Calculated properties

At the vdW-DF-cx level, NbWPd2Si2 in P21/m (remark: doubtful: it includes the strain energy of another functional's geometry) shows an E$_{f}$ of -0.5 eV per atom. According to PET-OMAD-S+D3(BJ) (machine-learned potential), the YWN$_{3}$ (010) surface in Pmc2$_{1}$ (11.8-Å-thick slab) has an E$_{surf}$ of 1.6 J m-2. According to PBEsol+DMFT, $\mathrm{Mn_{V}}$ in Zr$_{2}$VCN$_{2}$ in P3m1 (1 of 4 replaced) has a maximum long-time d-shell magnetic moment in the paramagnetic phase of 2.861 μ_B and a largest instantaneous d-electron local moment of 3.220 μ_B. At the PET-OMat-S (machine-learned potential) level, the Ti$_{2}$MoFe (110) surface in P4/mmm (4.3-Å-thick slab) shows an E$_{surf}$ of 2.1 J m-2. At the r2SCAN level, TiRuSi in Pnma shows an a of 6.121 Å, a b-axis length of 3.976 Å and a unit cell dimension c of 7.111 Å. At the PET-MAD-S 1.6 (machine-learned potential) level, $\mathrm{V_{Pt}}^{×}$ (next to 4 Cu and 8 Pt) in Pt$_{3}$Cu in Cmmm (in the platinum-rich limit, using a cell of 32 atoms) shows a formation energy E$_{f}$ of 1.3 eV. At the LDA+SOC level, Sb substituting for Ti in TiS2 in I41/amd (1 in 8) shows a substitution energy E$_{sub}$ of 3.9 eV. According to LDA, Ir$_{3}$Al$_{4}$ in C2/m has a N(E) within ~0.4 eV of E$_{F}$ of 0.390 states/eV per atom. According to PET-OMAD-S (machine-learned potential), ScAlV$_{2}$O$_{8}$ in I$\bar{4}$m2 has a V/N of 11 Å³/atom. According to r2SCAN, $\mathrm{V_{Sc}}^{×}$ (next to 12 Ni and 4 Sc) in Sc$_{3}$Ni$_{8}$In in P3m1 (36-atom simulation cell) has a N(E) within ~0.4 eV of E$_{F}$ of 0.896 states/eV per atom. According to PBEsol, Ti3B3N in Cmcm has a bulk modulus of 252 GPa. At the mBEEF level, $\mathrm{Ca_{i}}^{×}$ in CaY$_{2}$Se$_{4}$ in P2/m (28-atom simulation cell) (remark: doubtful) shows a total magnetic moment per cell of 0.334 μ_B and a maximum spin magnetic moment on a single atom of 0.033 μ_B.